DFT results

formula & system & theory & remark & result \\
\hline
polar orthorhombic (Pca21) Hf0.5Zr0.5O2 with Sc on 6.25% of the cation sites and compensating vacancies on 1.56% of the O sites & (001) film at -2% biaxial strain, one quasi-random Hf15Zr15Sc2O63 cell & r²SCAN+rVV10 & - & effective number of nearest neighbors of Sc 6.3; mean bond length around Sc 2.119 Å; effective number of nearest neighbors of Hf 6.7; mean bond length around Hf 2.113 Å; effective number of nearest neighbors of Zr 6.7; mean bond length around Zr 2.126 Å \\
gaseous SnH2(OMe2) & name: (dimethyl ether)dihydridotin & B2GP-PLYP-D3(BJ)//ωB97X-D3(BJ) & not checked against measurements & vertical ionisation energy (VIE) 7.86 eV; adiabatic ionization energy 7.27 eV; adiabatic EA (anion relaxes to weakly associated fragments) 0.64 eV; anion VDE (anion is a weakly bound complex of fragments) 1.31 eV \\
amorphous In-Ga-Zn oxide (In:Ga:Zn = 5:1:3) & Ga atom (bonded to 4 O; 2.75 Å from the defect) at an O vacancy holding two H (charge 0; as two H on metals; the missing O was bonded to 3 In and 1 Ga; nearest metals Ga at 1.9 Å, In at 2.3 Å, In at 2.3 Å, In at 2.4 Å and In at 3.5 Å) & r2SCAN & not checked against measurements; a learned potential made the glass; with the core hole its sign may differ & initial-state contribution to the Ga 1s binding energy shift from the average over Ga atoms in the defect-free film -0.29 eV; change in the atom's initial-state Ga 1s binding energy on introducing the defect 0.14 eV \\
interstitial O in amorphous In-Ga-Zn oxide (In:Ga:Zn = 2:1:2) & at a site where it rests at charge 0 as a peroxide ion, with O bonded to Zn at 2.10 Å, In at 2.20 Å, In at 2.21 Å, and O bonded to In at 2.28 Å, In at 2.41 Å, In at 2.51 Å & HSE06 & a learned potential made the glass; not checked against measurements, and a related check on crystals missed; the RPA puts such levels lower in energy; one site in one model & charge-state transition level (0/−2) under the CBM 0.89 eV \\
attack of H2SO4(aq) that breaks the Si–N bond of Si(NHSiH3)2(OH)-NHSiH3 (a cluster representing silicon nitride) & 3 further explicit waters, etchant at 1 mol/L, its parts already together, an alternative to the lowest path found, associative path & r²SCAN-D4/SMD//B3LYP-D4 & this method missed its lab check; ωB97M-V's Si-N barriers are far below those from measured etch rates & maximum Gibbs energy rise from the reactants or any minimum to a later transition state at 25 °C 26.9 kJ/mol \\
gas-phase dissociative ionization e⁻ + Si(nPr)Cl → Si(nPr) + Cl⁺ + 2 e⁻ & - & CCSD(T)//ωB97X-D3(BJ) & not checked against measurements & thermochemical onset at 0 K 17.39 eV \\
antipolar orthorhombic (Pbca) HfO2 with Ti on 6.25% of the cation sites & clamped to the polar phase's (111) plane at -1% biaxial strain, in its own lowest orientation, one quasi-random Hf30Ti2O64 cell & r²SCAN+rVV10 & not checked against measurements & energy difference from the polar Pca2_1 film, E − E_film(Pca2_1) -22.1 meV per formula unit \\
O-vacancy defect in low-density a-InGaZnO4 (4.75 g cm⁻³) & 168-atom sample no. 3 & r2SCAN & a learned potential made the glass; not checked against measurements & percolation barrier for migration, referenced to the deepest site, charge +2 1.59 eV \\